[B2GP-PLYP-D3(BJ)//ωB97X-D3(BJ)] the gas-phase dissociation YCl3(NMe3) → YCl2(NMe3) + Cl (remark: not checked against measurements): bond dissociation energy at 0 K = 5.79 eV
[r²SCAN-D4//ωB97X-D3(BJ)] gas-phase dissociation Co(CO)2(NO)(NCMe) → Co(CO)2(NCMe) + NO, NCMe: acetonitrile (remark: not checked against measurements): bond dissociation energy at 0 K = 2.18 eV